DFT results

wolframite-type scandium niobate, (110) surface, 7.3-Å-thick slab by GAM -> electron affinity 3.52 eV
monoclinic thallium hexafluoroantimonate in #12, (100) surface, 7.6-Å-thick slab by PBEsol -> electron affinity 4.34 eV
monoclinic ordered In0.5Al0.5Se in #15, (100) surface, 12.0-Å-thick slab by BLYP -> electron affinity 4.62 eV
Li2SrAg2P2 in R-3m, (10-11) surface, 11.0 Å film by r2SCAN -> electron affinity 3.00 eV
ZnAs2 in P21/c, (001) surface, 11.7 Å film by SCAN+rVV10 -> electron affinity 4.82 eV
tetragonal barium thioaluminate in #97, (100) surface, 11.5-Å-thick slab by PBEsol -> electron affinity 2.69 eV
hexagonal lead(II) selenide in #194, (10-10) surface, 14.6-Å-thick slab by HSE12+SOC -> electron affinity 4.31 eV; vs experiment: PbSe (Fm-3m): electron affinity 4.2 eV
tetragonal Cs2GeI4 in #139, (100) surface, 11.6-Å-thick slab by LDA -> electron affinity 3.71 eV
tetragonal Cs2AuMnBr6 in #139, (100) surface, 7.7-Å-thick slab by HISS -> electron affinity 5.45 eV
monoclinic BaAs3 in #14, (010) surface, 7.8-Å-thick slab by HSEsol -> electron affinity 3.92 eV
scandium thiophosphate, neutral sulfur vacancy (VS) (site 2 of 4) in a sheet, 36-site supercell by HSE06 (remark: doubtful) -> electron affinity 4.17 eV
orthorhombic ordered MoS1.5Se0.5 in #26, ultrathin sheet, layer number N = 1 by rVV10 (remark: doubtful) -> electron affinity 4.57 eV
orthorhombic Ga2BN3 in #44, (100) surface, 7.4-Å-thick slab by HLE17 -> electron affinity 4.33 eV
tetragonal KHI2 in #140, (100) surface, 7.9-Å-thick slab by PBEsol -> electron affinity 2.23 eV
tetragonal GeSi2 in #141, (101) surface, H-terminated 15.2 Å slab by HSE12s -> electron affinity 3.43 eV
In2Ga2Se3Te, ultrathin sheet by r2SCAN (remark: doubtful) -> electron affinity 4.38 eV